Simulation summary

[r2SCAN+rVV10] P4/mmm MnIr(110) on Pm-3m FeNi3(110): interface separation energy = 4.40 J m⁻², shortest film–substrate distance = 2.25 Å, contact potential difference (CPD) = 0.49 eV
[r²SCAN] a-HfO₂–crystalline AlIr interface (remark: a learned potential made the glass): workfunction of the detached gate metal = 4.545 eV, unrelaxed interfacial separation energy per unit area = 2.724 J m⁻²
[r2SCAN+rVV10] cubic ZrB₁₂(100) on a monoclinic BiVO₄(010) substrate (remark: this method failed a lab check: work of separation): interface separation energy = 1.82 J m⁻²
[r2SCAN+rVV10] rhombohedral YOF(01-12) on a bcc Mo(111) substrate (remark: an idealized interface; this method failed its lab check): ion-clamped inverse interfacial capacitance Ci⁻¹ = -0.9 m²/F, clamped-ion equivalent oxide thickness change ΔEOT = -0.3 Å
[HSE06 + spin-orbit coupling] GaAs₁₋ₓSbₓ (x = 0.75)/In₀.₈₇₅Al₀.₁₂₅As₀.₈₇₅P₀.₁₂₅ heterostructure, coherently strained to (001)-oriented InAs₀.₆₂₅P₀.₃₇₅: CBO (In₀.₈₇₅Al₀.₁₂₅As₀.₈₇₅P₀.₁₂₅ − GaAs₀.₂₅Sb₀.₇₅) = -0.449 eV, VBO (GaAs₀.₂₅Sb₀.₇₅ − In₀.₈₇₅Al₀.₁₂₅As₀.₈₇₅P₀.₁₂₅) = 0.593 eV, theoretical band gap of GaAs₀.₂₅Sb₀.₇₅ = 0.539 eV, theoretical band gap of In₀.₈₇₅Al₀.₁₂₅As₀.₈₇₅P₀.₁₂₅ = 0.683 eV
[r2SCAN+rVV10] tetragonal Hf₃Si₂(110) on a cubic AlAs(110) substrate (remark: this method failed a lab check: work of separation): interface separation energy = 2.54 J m⁻²
[r²SCAN] ScNi₂Ga/diamond(100) contact: areal energy density of the interface = 3.55 J m⁻²
[a dielectric-dependent hybrid + spin-orbit coupling] LaGaₓY₁₋ₓO₃ (x = 0.5)/LaScO₃ heterostructure, coherently strained to (001)-oriented LaGa₀.₅Y₀.₅O₃ (remark: this method failed a lab check: barrier for electrons): CBO (LaScO₃ − LaGa₀.₅Y₀.₅O₃) = -0.564 eV